DFT results

Task: estimate the LDA result for AgCl2Cu in P4/mmm, tetragonal (on the lattice of NaAgCl2) (remark: doubtful).
Answer: density of states within about 0.2 eV of the Fermi level 0.059 states/eV per atom

Q: What does PBE give for full-Heusler Co2MnSi (+4.5% shear strain between [110] and [001])?
A: The density of states within about 0.2 eV of the Fermi level is 0.293 states/eV per atom, the mean Fermi velocity is 5.322 10⁵ m/s, the spin polarisation near the Fermi level is 99.21 % and the largest spin moment on one atom is 2.835 μB.
When unstrained Co2MnSi (L21, Fm-3m) is measured, the ordered moment is 3.6 μB (for Mn).